Within ωB97X-D3(BJ), gaseous CI4⁺ (doublet, rearranged, cation of: tetraiodomethane) is found to have a d_min(C–I) of 2.091 Å.